With optB88-vdW//rev-vdW-DF2, we obtain for the reaction CH3OH* → CH3O* + H* on Co/Si-terminated CoSi2(110) (remark: the same calculation in rev-vdW-DF2 missed its lab check) an activation barrier from the adsorbed reactant of 0.48 eV and an energy of the transition state relative to the gas-phase reactant of -0.24 eV.

With RPBE//rev-vdW-DF2, we obtain for the reaction CNH* → NH* + C* on Co/Si-terminated CoSi(100) an activation barrier from the adsorbed reactant of 2.24 eV.

Calculations on the reaction Mo((CH3)3CN)2(N(CH3)2)2* → Mo((CH3)3CN)2(CH3NCH2)(N(CH3)2)* + H* on Mo(110) precovered with 3.4 N(CH3)2 per nm² (supercell area of 1.75 nm²) with RPBE//rev-vdW-DF2 (remark: the layer rearranges into a higher form than its reference, and a lower one may exist; the reactant is unbound in this method, so this means little) yield an activation barrier from the adsorbed reactant of 5.36 eV.

Calculations on the surface reaction SiBrI(a) → SiBr(a) + I(a) on the Si termination of hexagonal MoSi2(10-11) with rev-vdW-DF2 (remark: this method missed its lab check; the surface itself rearranges; the saddle has no imaginary mode on a rigid slab; the barrier may be too low, as DFT didn't follow the whole path) yield an activation barrier from the adsorbed reactant of 0.33 eV.

Calculations on the reaction SiH2I2* → SiH2I* + I* on Ni/Si-terminated NiSi(111) precovered with 2.6 Si per nm² (1.16 nm² cell) with rev-vdW-DF2 (remark: this method missed its lab check on clean surfaces' barriers) yield an activation barrier from the adsorbed reactant of 0.42 eV, a reverse activation barrier from the separately adsorbed products of 1.33 eV and an energy of the transition state relative to the gas-phase reactant of -0.19 eV.

With optB88-vdW//rev-vdW-DF2, we obtain for H loss from adsorbed COOH to give CO2* and H* on β-Mo2N(001) with Mo/N termination (remark: the same calculation in rev-vdW-DF2 missed its lab check) an activation barrier from the adsorbed reactant of 0.89 eV.

With r2SCAN+rVV10//rev-vdW-DF2, we obtain for the elementary step SiF(CH3)3* + * → Si(CH3)3* + F* on Ru(0001) (remark: the same calculation in rev-vdW-DF2 missed its lab check; a lower path, on which other bonds change too, may exist; only an estimate, as no saddle converged) an activation barrier from the adsorbed reactant of 1.06 eV and an energy of the transition state relative to the gas-phase reactant of 0.40 eV.

With optB88-vdW//rev-vdW-DF2, we obtain for the reaction RhH(CO)3* → Rh(CO)3* + H* on Rh(111) (remark: the same calculation in rev-vdW-DF2 missed its lab check) an activation barrier from the adsorbed reactant of 0.25 eV.

Calculations on the reaction AlH(CH3O)* → AlH* + CH3O* on Al-terminated Al3Ta(110) with rev-vdW-DF2 (remark: this method missed its lab check; the saddle has no imaginary mode on a rigid slab; the top lies below the separated reactants or products) yield an activation barrier from the adsorbed reactant of 0.59 eV.

Calculations on the surface reaction CH3CHCH2* → CH3CHCH* + H* on the Si-terminated PtSi(011) surface (axes b < a < c) with RPBE//rev-vdW-DF2 yield an activation barrier from the adsorbed reactant of 1.78 eV and an energy of the transition state relative to the gas-phase reactant of 0.68 eV.

Calculations on CH3CC* → CH2CC* + H* on Al/Ni-terminated NiAl(110) with r2SCAN+rVV10//rev-vdW-DF2 (remark: the same calculation in rev-vdW-DF2 missed its lab check) yield an activation barrier from the adsorbed reactant of 1.31 eV.

With RPBE//rev-vdW-DF2, we obtain for the SiH3SiH2* fragmentation step giving SiH3* + SiH2* on an Cu(111) slab an activation barrier from the adsorbed reactant of 0.16 eV.

With rev-vdW-DF2, we obtain for the decomposition of adsorbed cyclo[CH2CH2CHCHCH] to adsorbed cyclopentadiene and adsorbed H on Ni(111) (remark: this method missed its lab check) an activation barrier from the adsorbed reactant of 0.33 eV.

With optB88-vdW//rev-vdW-DF2, we obtain for *SiBr3CH3 → *SiBr2CH3 + *Br on NbSi2(10-12) (Si-terminated) (remark: the same calculation in rev-vdW-DF2 missed its lab check; the surface itself rearranges) an activation barrier from the adsorbed reactant of 0.39 eV and an energy of the transition state relative to the gas-phase reactant of -0.17 eV.

Calculations on cleavage of CH2CO* into CH2* and CO* on δ-Ni2Si(100) terminated by Ni (axis convention b < a < c) with optB88-vdW//rev-vdW-DF2 (remark: the same calculation in rev-vdW-DF2 missed its lab check) yield an activation barrier from the adsorbed reactant of 0.15 eV and an energy of the transition state relative to the gas-phase reactant of -1.19 eV.

With optB88-vdW//rev-vdW-DF2, we obtain for the reaction Ru(CH3C(O)CC(CH3)O)(acac)2* → Ru(acac)2* + CH3C(O)CC(CH3)O* on Ru/Si-terminated CsCl-type RuSi(110) (acac: acetylacetonate) (remark: the same calculation in rev-vdW-DF2 missed its lab check) an activation barrier from the adsorbed reactant of 0.44 eV.

With RPBE//rev-vdW-DF2, we obtain for Hf(NH2)Br* → Hf(NH)Br* + H* on Hf/N-terminated HfN(100) (remark: the program warned about an electronic state; the barrier may be too low, as DFT didn't follow the whole path) an activation barrier from the adsorbed reactant of 0.83 eV.

Calculations on CH2NH* → CH2N* + H* on Al/Co-terminated CoAl(110) with optB88-vdW//rev-vdW-DF2 (remark: the same calculation in rev-vdW-DF2 missed its lab check) yield an activation barrier from the adsorbed reactant of 0.61 eV and an energy of the transition state relative to the gas-phase reactant of -1.27 eV.

Calculations on the reaction Ta(NH3)Cp(CO)* → Ta(NH2)Cp(CO)* + H* on N-terminated ε-TaN(10-11) with optB88-vdW//rev-vdW-DF2 (remark: the same calculation in rev-vdW-DF2 missed its lab check; the barrier may be far too high, as the path may not begin at the reactant's lowest pose) yield an activation barrier from the adsorbed reactant of 0.88 eV.

Calculations on the reaction Ti(cyclo[CCHCHCHCH])(Cp)* → Ti(Cp)* + cyclo[CCHCHCHCH]* on Si-terminated C54-TiSi2(111) with RPBE//rev-vdW-DF2 yield an activation barrier from the adsorbed reactant of 0.83 eV.

With RPBE//rev-vdW-DF2, we obtain for the CH3C(CH)O* fragmentation step giving CH3CO* + CH* on an Ir(211) slab an activation barrier from the adsorbed reactant of 1.11 eV.

With r2SCAN+rVV10//rev-vdW-DF2, we obtain for decomposition of adsorbed Al(CH3)2 to adsorbed Al(CH3) and adsorbed CH3 on Al/Sc-terminated Al3Sc(111) (remark: the same calculation in rev-vdW-DF2 missed its lab check) an activation barrier from the adsorbed reactant of 0.79 eV.

With RPBE//rev-vdW-DF2, we obtain for the reaction Al(N(CH3)2)2F* → Al(N(CH3)2)2* + F* on Al-terminated RuAl(100) an activation barrier from the adsorbed reactant of 1.07 eV and an energy of the transition state relative to the gas-phase reactant of -0.86 eV.

With r2SCAN+rVV10//rev-vdW-DF2, we obtain for the reaction CH3CHC* → CH2CHC* + H* on Al-terminated θ-CuAl2(001) (remark: the same calculation in rev-vdW-DF2 missed its lab check) an activation barrier from the adsorbed reactant of 1.20 eV.